Simulation summary

PBEsol, Reuss's bound at 300 K predicts that AgAuZn2 in Fm-3m has a bulk modulus in the Reuss approximation at 300 K calculated with the PBEsol functional of 118 GPa.